Calculated properties

Ca-Y-Cd-Ag compound CaYCdAg (space group F-43m) / GGA-PBEsol / volume: 24.4 Å³ per atom
Zr-Ag-Ga compound ZrAgGa2 (space group P4/mmm) / r²SCAN+SOC / volume: 17.5 Å³ per atom